- Au<sub>2</sub>AsPSe<sub>8</sub> (No. 5): r²SCAN average distance from the Se site to the atoms in its nearest-neighbour shell 2.325 Å
- HgSn<sub>2</sub>Pb<sub>2</sub>Se<sub>5</sub> (No. 8): r²SCAN average distance from the Se site to the atoms in its nearest-neighbour shell 3.019 Å